Computed values

According to PBE, Mo2AlC MAX phase has a cell parameter a of 3.021 Å and a unit cell dimension c of 13.52 Å.
According to PBE+U, Na6MnCl8 in Fm-3m has a largest local spin magnetic moment μ_spin of 4.639 Bohr magnetons.
According to PBEsol, the B2 WMo(110) surface (slab thickness = 8.9 Å) (remark: doubtful: the k-mesh, or the interpolation on it, may be too coarse) has a DOS within ~0.2 eV of E_F of 0.861 states/eV per atom.
According to PBE, the Nb4C3(11-20) surface in R-3m (slab thickness = 4.7 Å) (remark: doubtful: it includes the strain energy of another functional's geometry) has an E_surf of 3.04 J/m^2.
According to PBE, substitutional Cr on the Mo site (15-fold site) in hexagonal Mo5Si3 (1/20 substitution) has a DOS within ~0.4 eV of E_F of 0.827 states/eV per atom, a spin polarization near E_F of 1.80 %, a M_tot per cell of 2.045 Bohr magnetons and a largest local spin magnetic moment μ_spin of 2.177 Bohr magnetons.
At the PBE level, the Pt2Pd3(110) surface in Immm (slab thickness = 9.1 Å) shows an E_surf of 1.39 J/m^2.
At the r2SCAN level, HfZr3Al12 in Amm2 shows a mean atomic volume of 17.1 Å³/atom.
According to PBEsol, YScPt2Bi2 in P-4m2 has a largest normal-mode wavenumber at the simulation cell's Brillouin-zone center of 212.3 1/cm and an enthalpy of mixing ΔH_mix from the F-43m end members YPtBi and ScPtBi of 8.827 meV atom⁻¹.